Task: estimate the r²SCAN result for N at the (10-12)[1-210] symmetric tilt grain boundary in hcp Ru (interstitial, 5.84 solute atoms per nm²).
Answer: shortest N-Ru distance 1.98 Å, Bader charge of the N solute -0.99 e and expansion normal to the boundary, relative to the clean one 0.35 Å